Computed values

Q: What does r²SCAN give for Sc2InN3 (P-3m1, #164)?
A: The atomic volume is 11.8 Å³ per atom.

Task: estimate the HSE06@PBE result for ordered Mg0.25Cd0.75Se (Amm2, #38) (uniaxial [100] strain of -3%).
Answer: computed band gap 1.59 eV

Q: What does CHGNet 0.3.0 (machine-learned potential) give for NbCrN2 (Pmm2) (-1.2% uniaxial strain along [001])?
A: The strain energy per atom is 1.145 meV atom⁻¹ and the uniaxial stress σ (positive in tension) is -2.932 GPa.

Task: estimate the HSE06@PBE result for ordered W0.5Mo0.5S0.5Se1.5 (P3m1, #156) ([1-100]–[11-20] shear strain: +4.5%).
Answer: computed band gap 1.29 eV